According to HSE06+D3, GaAl$_2$Se$_3$ (C2/m) has a mean distance from the Se site to its 3 nearest neighbours of 2.456 Å.
According to r²SCAN, copper(II) selenide (CuSe) (C2/m) has a mean distance from the Se site to its 3 nearest neighbours of 2.385 Å.
According to rVV10, C5H10F6N2O4Se2 (P21/c) has a mean distance from the Se site to its 3 nearest neighbours of 1.705 Å.
According to HSE06+D3, ordered Al$_{0.5}$Ga$_{0.5}$Se (Cm) has a mean distance from the Se site to its 3 nearest neighbours of 2.454 Å.
According to r2SCAN+rVV10, ordered Al$_{0.25}$Ga$_{0.75}$SnSe (Pm) has a mean distance from the Se site to its 3 nearest neighbours of 2.544 Å.
At the GGA-PBEsol level, C3H9Br2ISe (C2/c) shows a mean distance from the Se site to its 3 nearest neighbours of 1.933 Å.
According to r2SCAN+D3(BJ), InGa$_2$Se$_3$ (C2/m) has a mean distance from the Se site to its 3 nearest neighbours of 2.532 Å.
According to r2SCAN+rVV10, PdSeBr (C2/m) has a mean distance from the Se site to its 3 nearest neighbours of 2.411 Å.
According to rev-vdW-DF2, CrPt$_3$Se$_8$ (C2/m) has a mean distance from the Se site to its 3 nearest neighbours of 2.529 Å.